DFT results

Q: What does PET-MAD-S 1.6 (machine-learned potential) give for Pd2CuIn [P-6m2]?
A: The volume is 17.8 Å³ per atom.

Task: estimate the DFT-PBEsol result for InGaAl2N4 [Pm] (under biaxial strain of +0.75% in the (010) plane).
Answer: mean electron effective mass 0.19 electron masses

Q: What does r²SCANh give for HfGe2SiO8 [Pm] (under biaxial strain of +1.6% in the (001) plane) (remark: doubtful: it includes the strain energy of another functional's geometry)?
A: The energy relative to the unstrained cell is 10.40 meV/atom.

Task: estimate the DFT (LDA) result for Cd2AsBr [P3m1] (remark: doubtful: the cell is unstable against strain in DFT).
Answer: shear modulus (Hill average) 5.62 GPa, Young's modulus (Hill average) 16.03 GPa, elastic constant C11 58.86 GPa, elastic constant C12 52.73 GPa, elastic constant C13 19.38 GPa and elastic constant C33 43.56 GPa

Task: estimate the PET-MAD-S 1.6 (machine-learned potential) result for HfZrTi2Si4 [Pmmm] (remark: without LO-TO splitting).
Answer: highest zone-center phonon frequency 360 cm⁻¹

Task: estimate the PET-OMAD-S+D3(BJ) (machine-learned potential) result for ZrTiO4 [Cmmm] (under biaxial strain of +1% in the (001) plane).
Answer: volume 11.5 Å³ per atom

Q: What does r²SCAN+D3(BJ) give for hexagonal close-packed Ru (remark: without LO-TO splitting)?
A: The highest zone-center phonon frequency is 265 cm⁻¹.

Q: What does DFT-PBE give for HfNbO4 [P-4m2] (-2.4% uniaxial strain along [110])?
A: The density of states within about 0.2 eV of the Fermi level is 0.657 states/eV per atom, the energy relative to the unstrained cell is 7.120 meV/atom and the uniaxial stress, positive in tension is -8.449 GPa.

Task: estimate the DFT-PBE result for SnSi4 [Cm] (under biaxial strain of +0.5% in the (010) plane).
Answer: energy relative to the unstrained cell 0.598 meV/atom and mean in-plane stress, positive in tension 0.830 GPa

Task: estimate the DFT-HSE06 result for a sheet of Zr2TeS2Se (on the lattice of Sn2TeS2Se) (remark: doubtful: the step to a band edge, which was taken from another method's bands, may not hold here).
Answer: calculated band gap 0.52 eV

Task: estimate the DFT (LDA) result for hexagonal BaBr2.
Answer: calculated smallest direct gap 3.613 eV

Q: What does PET-OMAD-S (machine-learned potential) give for MgZnSSe [R3m]?
A: The volume is 22.5 Å³ per atom.